{"compound": "HfZnN2", "space_group": "I-42d, tetragonal", "system": "+2.4% equibiaxial strain in (001)", "method": "HSEsol", "calculated E_g (direct) [eV]": 3.846}
{"compound": "Al2GaAsSb2", "space_group": "P3m1, trigonal", "method": "PBEsol", "remark": "without LO-TO splitting", "highest phonon wavenumber at q = 0 (without LO–TO splitting) [cm^-1]": 353}
{"compound": "Ru2Ni2Sr2Si3Ge", "space_group": "C2, monoclinic", "method": "r2SCAN-L", "volume per atom [Å³ per atom]": 17.8}
{"compound": "Al2RhRu", "space_group": "Fm-3m, cubic", "method": "optB88-vdW", "DOS within ~0.2 eV of E_F [states/eV per atom]": 0.292, "Fermi velocity averaged over the Fermi surface [10⁵ m/s]": 8.070}